Simulation summary

According to r2SCAN meta-GGA, RaRhAl4 (P4/nbm) has a magnetic moment of 0.00 μB/atom.

At the r²SCAN+rVV10 level, KSr2Ni5Ge5 (Amm2) shows a magnetic moment of 0.00 μB/atom.

At the r²SCAN+rVV10 level, CaMgSnS4 (No. 91) shows a magnetic moment of 0.00 μB/atom.

At the r2SCAN meta-GGA level, Sc2GeSe (No. 129) shows a magnetic moment of 0.00 μB/atom.